Calculated properties

| compound | system | functional | remark | result |
|---|---|---|---|---|
| substitutional Pb at the Σ5(210)[001] symmetric tilt grain boundary in fcc Cu | one Pb per 0.14 nm² of grain boundary, 0 K tensile test along the boundary normal without Poisson contraction, 30-site bicrystal, smallest width 3.6 Å, boundary separation 12 Å, strain referenced to the pristine bicrystal length, tensile positive | r²SCAN | not fully relaxed | σ$_{nn}$(ε = 21%) 5.8 GPa |
| Σ7 (321)[-111] symmetric tilt grain boundary in bcc W | extension normal to the interface at 0 K, in-plane cell vectors frozen, 60-site bicrystal, minimum width 5.5 Å, interfaces 13 Å apart, 520 eV kinetic energy cutoff, strain relative to the solute-free bicrystal length, tensile stress positive | r²SCAN | not fully relaxed | σ$_{nn}$(ε = 12%) 19.1 GPa |
| the Σ3 (111)[1-10] symmetric tilt grain boundary in bcc Mo | pulled along its normal at 0 K with the lateral lattice held, 30-site bicrystal 4.5 Å across at its narrowest with boundaries 14 Å apart, 450 eV cutoff, strain counted from the clean bicrystal's length, tension positive | GGA-PBEsol | - | σ$_{nn}$(ε = 18%) 36.3 GPa; σ$_{nn}$(ε = 21%) 38.6 GPa; σ$_{nn}$(ε = 22.5%) 39.5 GPa |